At the r2SCAN+rVV10 level, the reaction B-O + HF → B-F + H-O of one molecule with one B-O bond in borophosphosilicate glass with three B and two P to 14 Si (modelled as Si28B6P4O75) (at one 1.35 Å bond picked for a low product, with the attacked B bonded to 3 O, and the leaving O to 1 B and 1 Si at an angle of 134° to the bond, in the product) (remark: the glass is a bond-switching model; the attacked bond doesn't fully break) shows a B–O distance for the scissile bond (attacked to departing atom) of 1.60 Å, a distance of the molecule's fluorine atom from the attacked boron atom of 1.39 Å, a separation between the incoming molecule's F and the transferred H of 3.21 Å and a distance between the leaving-group oxygen and the transferring hydrogen of 1.05 Å.